{"compound": "AlAs (001) (clean, c(4x4) beta reconstruction)", "system": "neutral Sb atom on As's site, 1.28 nm² slab cell", "method": "r²SCAN+rVV10", "average Sb-host bond distance d_avg (surface atomic layer) [Å]": 2.70, "mean length of the Sb atom's bonds to the host (in the second atomic layer (a fourfold site next to two anions)) [Å]": 2.67, "mean length of the Sb atom's bonds to the host (in the second atomic layer (a threefold site next to one anion)) [Å]": 2.67, "mean Sb–host nearest-neighbor distance in the fourth atomic layer [Å]": 2.65, "average Sb–host bond length for Sb in the sixth atomic layer [Å]": 2.60, "mean length of the Sb atom's bonds to the host (in the eighth atomic layer) [Å]": 2.61}